Calculated properties

[r2SCAN meta-GGA] Ca3Sr2C3P2 [Pnma]: cell volume per atom = 20.4 Å^3/atom
[HSE06 hybrid DFT] LiZnBe2AlS5 [Cmc21]: calculated minimum direct band gap = 4.34 eV
[DD-r2SCANH with spin-orbit coupling] AgBa8Li3Na4Te8F8 [P-42m]: calculated band gap = 3.87 eV
[HSE06 hybrid DFT] ZnAg2SiO4 [Pc]: E_form = -1.52 eV/atom
[r2SCAN meta-GGA] ZrScLa2N4 [Pmma]: bulk elastic modulus = 173 GPa
[r2SCAN meta-GGA] SiC [P63]: E_form = -0.21 eV/atom; vs measured: SiC (β, F-43m): formation enthalpy -66.88 kJ/mol (298 K)
[r2SCANh] Zr4SrN6 [P2/m]: net spin moment = 0.00 μ_B/atom
[r2SCAN meta-GGA] CuZr2As3O12 [R-3c]: calculated band gap = 1.75 eV
[r2SCAN meta-GGA] AgBiSe2 [Fd-3m]: E_form = -0.32 eV/atom; vs measured: AgBiSe2 (P-3m1): formation enthalpy -94.1 kJ/mol (298 K, EMF)
[r2SCAN+rVV10] NaK16Rb16O8Cl15 [P2]: ρ = 2.58 g cm⁻³, energy relative to competing phases = 43 meV atom⁻¹, crystal binding energy relative to isolated atoms = 2.98 eV/atom
[r2SCAN meta-GGA] PdSO4 [C2/c]: net spin moment = 0.00 μ_B/atom
[HSE06 hybrid DFT] orthorhombic TcSrO3: calculated band gap = 2.68 eV